Computed values

crystal & space group & theory & volume [Å³ per atom] \\
\hline
calcium nickel germanide (Ca$_{4}$NiGe$_{3}$) & No. 12 & r²SCAN & 24.4 \\